- EI fragmentation C6F12O + e⁻ → [CF3]⁺ + CF3CFC(O)CF2CF3 + 2e⁻ (gas phase), parent molecule: perfluoro(2-methyl-3-pentanone): ωB97M-V//ωB97X-D3(BJ) 0 K thermochemical threshold energy 12.34 eV
- electron-impact ion-pair formation from gas-phase SeO2Br2 giving SeOBr2⁺ and O⁻: B2GP-PLYP-D3(BJ)//ωB97X-D3(BJ) (remark: not checked against measurements) 0 K thermochemical threshold energy 11.41 eV
- gas-phase dissociative electron attachment e⁻ + ScCl2(OiPr) → ScCl2 + OiPr⁻: B2GP-PLYP-D3(BJ)//ωB97X-D3(BJ) (remark: not checked against measurements) 0 K thermochemical threshold energy 3.63 eV
- gas-phase dissociative electron attachment e⁻ + InH(OiPr) → InH + OiPr⁻: CCSD(T)//ωB97X-D3(BJ) (remark: not checked against measurements) 0 K thermochemical threshold energy 0.11 eV
- electron-impact dissociative attachment of ZrF4(C2H4) gas forming ZrF3(C2H4) and F⁻: PBE0-D3(BJ)//ωB97X-D3(BJ) (remark: not checked against measurements) 0 K thermochemical threshold energy 2.49 eV
- EI fragmentation BF2(OH) + e⁻ → [OH]⁺ + BF2 + 2e⁻ (gas phase): r²SCAN-D4//ωB97X-D3(BJ) (remark: not checked against measurements) 0 K thermochemical threshold energy 19.18 eV
- F-atom loss on electron ionization of gaseous ZnF(NH2) (products: Zn(NH2)⁺ + F + 2 e⁻): r²SCAN-D4//ωB97X-D3(BJ) (remark: not checked against measurements) 0 K thermochemical threshold energy 13.49 eV
- gas-phase dissociative ionization e⁻ + Si(NMe2)3(OH) → Si(NMe2)3 + OH⁺ + 2 e⁻: r²SCAN-D4//ωB97X-D3(BJ) (remark: not checked against measurements) 0 K thermochemical threshold energy 18.43 eV
- dissociative electron attachment to gas-phase SnF2(OH) producing SnF2⁻ and OH: PBE0-D3(BJ)//ωB97X-D3(BJ) (remark: not checked against measurements) 0 K thermochemical threshold energy 0.46 eV
- gas-phase dissociative electron attachment e⁻ + SiMe3(SMe) → SiMe2(SMe)⁻ + CH3: CCSD(T)//ωB97X-D3(BJ) (remark: not checked against measurements) 0 K thermochemical threshold energy 2.49 eV
- electron-impact ion-pair formation from gas-phase TaO2(OH) giving TaO(OH)⁺ and O⁻: PBE0-D3(BJ)//ωB97X-D3(BJ) (remark: not checked against measurements) 0 K thermochemical threshold energy 12.70 eV
- the gas-phase dissociative electron attachment e⁻ + BMeCl → BCl + CH3⁻: B2GP-PLYP-D3(BJ)//ωB97X-D3(BJ) (remark: not checked against measurements) 0 K thermochemical threshold energy 2.87 eV
- gas-phase ion-pair process e⁻ + MgCl(NCO) → MgCl⁺ + NCO⁻ + e⁻: ωB97M-V//ωB97X-D3(BJ) (remark: not checked against measurements) 0 K thermochemical threshold energy 8.90 eV
- gas-phase dissociative electron attachment e⁻ + In(MeCp)Me2 → In(MeCp)Me⁻ (rearranged) + CH3: B2GP-PLYP-D3(BJ)//ωB97X-D3(BJ) (remark: not checked against measurements) 0 K thermochemical threshold energy 0.65 eV
- the gas-phase dissociative electron attachment e⁻ + InOCl → InO⁻ + Cl: r²SCAN-D4//ωB97X-D3(BJ) (remark: not checked against measurements) 0 K thermochemical threshold energy 1.08 eV
- electron-impact ion-pair formation from gas-phase RuFCl giving RuF⁺ and Cl⁻: CCSD(T)//ωB97X-D3(BJ) (remark: not checked against measurements) 0 K thermochemical threshold energy 8.98 eV